Computed values

diamond cubic Si, nitrogen–gold complex (N_Si–Au_Si), charge 0, spin 1, about C3v symmetry, nucleus: Si with 4 Si at 2.36 Å, 5.9 Å from the atom with the most spin, mean of 3 alike by PBEsol on HSE06 geometries (remark: the ground state is unsure) → net spin on the atom (in its Voronoi cell) 0.021 electrons